Simulation summary

| compound | space group | method | result |
|---|---|---|---|
| TlKCl2 | R-3m | WC | volume 30.8 Å³ per atom |
| Mg$_2$InSbO$_6$ | R3, rhombohedral | DFT-r2SCAN | computed smallest direct gap 3.195 eV |
| Ga$_5$BN$_6$ | P3m1, trigonal | DFT-PBEsol | mean electron effective mass 0.21 electron masses |
| NbOsSb | F-43m, cubic | DFT-HSE06 | formation energy -0.51 eV per atom |
| NaLiMgCl4 | P2/m | DFT-r2SCAN | mean electronic relative permittivity 2.553; long-wavelength refractive index (mean over directions) 1.598 |
| KBeAs | P-6m2, hexagonal | WC | computed smallest direct gap 0.890 eV |
| ScAu$_2$AgGa$_2$ | P-3m1, trigonal | DFT-r2SCAN | formation energy -0.47 eV per atom |
| CaGa$_2$SiN$_4$ | I-42m, tetragonal | HSE03 | computed smallest direct gap 3.251 eV |